Computed values

[r2SCAN meta-GGA] Hf4FePt (space group P4/mcc), Os substituting for Fe, 1 in 4: energy of substitution = -1.12 eV
[r²SCAN+SOC] In2SbSe (space group P4/mmm), Pb substituting for In (next to 2 Sb and 4 Se), 1 in 16 (remark: doubtful: it includes the strain energy of another functional's geometry): energy of substitution = 0.18 eV
[PET-OMat-S (machine-learned potential)] rhombohedral Fe6CoPd (space group R-3m), ruthenium on the iron site (Ru_Fe) (next to 1 Co, 10 Fe and 3 Pd), 1 out of 24: energy of substitution = 0.77 eV
[DFT-LDA] chalcopyrite CuBS2, selenium on the sulfur site (Se_S), 1 out of 16 (remark: doubtful: it includes the strain energy of another functional's geometry): energy of substitution = 0.96 eV
[rVV10] Hf2Ti2S5Se3 (space group Pm), Te substituting for Se (site 1 of 3), 1 in 6: energy of substitution = 0.78 eV
[SevenNet-0+D3(BJ) (machine-learned potential)] triclinic silver antimony disulfide (space group P-1), cadmium on the silver site (Cd_Ag) (2-fold site), 1 out of 8 (remark: doubtful: it relaxed to a cell whose proportions differ from the given one's by over 8%): energy of substitution = -0.72 eV
[PET-MAD-S 1.6 (machine-learned potential)] LaPd2Sb2 (space group Cmme), Hf substituting for La, 1 in 6: energy of substitution = 3.62 eV
[HSE06 hybrid DFT] trigonal WCoGe (space group P31m), tin on the germanium site (Sn_Ge) (9-fold site), 1 out of 9 (remark: doubtful: the cells may be in different spin or electronic states, so their differences needn't come from the stated change): energy of substitution = 0.98 eV